| compound | case | method | remark | result |
|---|---|---|---|---|
| monoclinic hafnium oxide | lanthanum replacing hafnium, charge 0, spin 1/2, about C1 symmetry, nucleus: Hf with 7 O at 2.00 to 2.30 Å, 2.1 Å from the atom with the most spin | HSE06 | the isotropic part lacks core polarization | ¹⁷⁷Hf HFC principal value A_ii (lowest in magnitude) -21.6 MHz; principal component of A(¹⁷⁷Hf) with the second-largest magnitude -23.6 MHz; principal component of A(¹⁷⁷Hf) with the largest absolute value -26.0 MHz |
| shorted FeCAP made of (001)-oriented Pca21 Hf₀.₅Zr₀.₅O₂ and (111)-oriented, titanium-terminated TiN electrodes | 10 cation planes thick, ordered alloy, rock-salt TiN strained to fit the film, abrupt single-domain model, polarization counted from cubic fluorite | PBEsol on r2SCAN+rVV10 geometries | the same calculation in r2SCAN+rVV10 missed its lab check; includes any change in the interface's bonding | change in electron Schottky barrier height on polarization reversal (P away from minus toward the electrode) 0.30 eV |
| gas-phase reaction Rh(Me-amd)(CO)2 → Rh(Me-amd)(CO) + CO | Me-amd: N,N'-dimethylacetamidinate | a collision-limit estimate on ωB97M(2)//PBE0-D3(BJ) with Lindemann falloff | not checked against measurements | log10 of the upper-bound first-order rate constant (s⁻¹) at 300 °C under 100 Pa of N₂ -2.1 |
| bare (0001) face of beta-Si₃N₄ | surface N atom (bonded to H and 2 Si; 0.3 Å below the adsorbate-free surface's top heavy atom) beside reacted H2O (split into OH (on Si) and H (on N)), coverage 0.67 per nm² | r2SCAN on r2SCAN+rVV10 geometries | the surface is metastable, as it has a lower form; other products may be lower | Bader atomic charge q(N) in the electronic ground state -1.98 e; Bader charge of N with the core hole (hole charge included) -1.55 e |